1. polar orthorhombic (Pca21) Hf0.5Zr0.5O2 with Ca on 3.12% of the cation sites and compensating vacancies on 1.56% of the O sites, (111) film at +1% biaxial strain, one quasi-random Zr16Hf15CaO63 cell: r2SCAN+rVV10 ECN(Ca) 6.0, average bond distance of Ca to its bonded neighbors 2.308 Å, ECN(Hf) 6.7, average bond distance of Hf to its bonded neighbors 2.134 Å, ECN(Zr) 6.6, average bond distance of Zr to its bonded neighbors 2.148 Å